Calculated properties

| compound | system | method | remark | result |
|---|---|---|---|---|
| a-In-Ga-Zn-O (In:Ga:Zn = 3:1:2) containing an H_i defect | q = +1, H attached to an O that binds In at 2.21 Å, 2.21 Å and 2.21 Å, with the second-nearest O 1.64 Å from H | r²SCAN | a learned potential made the glass; this method's wavenumbers just missed their lab check | calculated harmonic O-H stretch frequency 3031 cm^-1; O–H distance 0.999 Å; net atomic charge of H from Bader analysis 0.62 e |
| sphalerite-structure AlN:(Ca,Si) with 12.5 at.% Ca and 12.5 at.% Si relative to all cations | relaxed lattice parameters and positions (zero stress), one Al36Ca6Si6N48 SQS, no configurational averaging | r2SCAN+rVV10 | - | CN_eff(N) 3.5; average bond distance of N to its bonded neighbors 1.880 Å |